boron nitride (BN) (space group F-43m, cubic), partner: Ag(001)
functional: DFT (PBEsol)
work of adhesion to Ag(001) by PBEsol: 0.28 J/m²